Computed values

Compound & Space group & System & Method & Result \\
\hline
Sr2MgWO6 & I4/m & - & r²SCAN & volume 12 Å³/atom \\
AgBiSeTe & No. 160 & - & PBE+D3(BJ) & volume 33 Å³/atom \\
Bi2Cr2Fe2O9 & P21/c & - & r²SCAN & net moment 0.0 μB/atom \\
La2LuAl3O9 & No. 65 & P = 1.5 GPa & PBE & hole mass (harmonic mean over directions) 0.868 m_e \\
Ti2CN & No. 8 & - & PBEsol & density of states within about 0.4 eV of the Fermi level 0.306 states/eV per atom; energy relative to the C2/m order 5.543 meV/atom \\
KCuF2 & No. 123 & - & PBE+D3(BJ) & volume 15 Å³/atom \\
CdHgZnS3 & No. 156 & - & PBEsol & mean electron mass 0.06 m_e \\
Au2CoAl & P3m1 & at 2.5 GPa & PET-OMat-S (machine-learned potential) & volume 15 Å³/atom \\